Simulation summary

When the bcc Nb(110)–hcp Ru(0001) contact (stack given from the bottom upwards, 9:11 matched surface cells, coherency strain up to 0.1%, azimuthal misorientation 5° between successive crystals' close-packed rows) is calculated with DFT (r2SCAN) (remark: an idealized interface), the σ_Bader(Nb, bottom) is 4.8 e/nm² and the net Bader charge per unit area of the upper Ru is -4.8 e/nm².